Simulation summary

At the r²SCAN+rVV10 level, a C atom (bonded to H and 2 O) of intact adsorbed HCOOH on bare Cu(100) slab (coverage 0.99 per nm²) shows a carbon–hydrogen bond length of 1.09 Å, a shortest C-O bond distance of 1.22 Å, a longest C-O bond distance of 1.31 Å and a perpendicular height above the outermost heavy atom of the adsorbate-free substrate of 3.1 Å.
According to r²SCAN+rVV10, a C atom (in a molecule with no bond to the surface; bonded to 3 H and C) of intact adsorbed (1,5-cyclooctadiene)(ethylcyclopentadienyl)iridium on α-cristobalite SiO2(101) surface with 4.9 single silanol groups per nm² (coverage 0.61 per nm²) has a carbon–hydrogen bond length of 1.09 Å, a length of the C–C bond of 1.52 Å and a perpendicular height above the outermost heavy atom of the adsorbate-free substrate of 3.9 Å.
According to r²SCAN+rVV10, a C atom (in C9H15Pt; bonded to 3 H and Pt; 5.1 Å above the adsorbate-free surface's top heavy atom) of the adsorbed product of the step Pt(MeCp)Me3 → C9H15Pt* + H* (Pt(MeCp)Me3 dissociates at a C-H bond of the ring's methyl) on Pt(111)-(2×2) with 0.25 ML of O in fcc sites (coverage 0.94 per nm²) (remark: the program warned about the relaxation's electronic state; the product may have lower forms) has a carbon–hydrogen bond length of 1.09 Å and a carbon–platinum bond length of 2.05 Å.
At the r²SCAN+rVV10 level, a C atom (in CH3Cl2Si; bonded to 3 H and Si) of reacted SiMeCl3 (split into CH3Cl2Si (on Si and Ti) and Cl (on Ti)) on bare C54-phase TiSi2(001) (coverage 0.64 per nm²) (remark: the thin slab distorts; the surface is metastable, as it has a lower form; other products may be lower) shows a carbon–hydrogen bond length of 1.09 Å, a carbon–silicon bond length of 1.86 Å and a perpendicular height above the outermost heavy atom of the adsorbate-free substrate of 4.1 Å.
At the r²SCAN+rVV10 level, a C atom (in C2H6In; bonded to 3 H and In; one of 2 alike) of reacted InMe3 (split into C2H6BrIn (with Br from the slab, with no bond to the surface) and CH3 (on Si)) on Br-terminated Si(100)-(2×1) (one Br per dimer atom) (coverage 0.85 per nm²) (remark: other products may be lower) shows a carbon–hydrogen bond length of 1.09 Å, a carbon–indium bond length of 2.14 Å and a perpendicular height above the outermost heavy atom of the adsorbate-free substrate of 2.9 Å.
According to r²SCAN+rVV10, a C atom (bonded to 2 H, C and Zn, and to Zn of the surface) of intact adsorbed ZnEt2 on hydroxylated wurtzite ZnO(0001), with 5.6 bridging OH per nm² (coverage 0.92 per nm²) (remark: the slab has an unscreened polarization field; at best metastable, as a reacted form is lower; a bond of the surface opens) has a carbon–hydrogen bond length of 1.10 Å, a length of the C–C bond of 1.53 Å, a carbon–zinc bond length of 2.09 Å, a C–Zn(surf) bond length of 2.25 Å and a perpendicular height above the outermost heavy atom of the adsorbate-free substrate of 1.0 Å.
According to r²SCAN+rVV10, a C atom (in C9H17N2Zr; bonded to H, 2 C and Zr; one of 5 alike) of the adsorbed product of the step O-H* + ZrCp(NMe2)3 → O-Zr(C5H5)(NMe2)2* + HNMe2 on hydroxylated monoclinic HfO2(001) surface (7.6 bridging OH/nm²) (coverage 0.95 per nm²) (remark: the product may have lower forms) has a carbon–hydrogen bond length of 1.08 Å, a length of the C–C bond of 1.41 Å, a carbon–zirconium bond length of 2.58 Å and a perpendicular height above the outermost heavy atom of the adsorbate-free substrate of 2.8 Å.
According to r²SCAN+rVV10, a C atom (in CH3; bonded to 3 H, and to Si of the surface) of reacted HfCp2Me2 (split into C11H13FHf (with F from the slab, with no bond to the surface) and CH3 (on Si)) on (0001) face of beta-Si3N4 with surface densities of 6.0 nm⁻² F and 6.0 nm⁻² NH (coverage 0.67 per nm²) (remark: other products may be lower) has a carbon–hydrogen bond length of 1.09 Å, a C–Si(surf) bond length of 1.86 Å and a perpendicular height above the outermost heavy atom of the adsorbate-free substrate of 0.4 Å.